- Hg5Mg2Te7 (space group R-3m, rhombohedral): r2SCAN volume 27.9 A^3/atom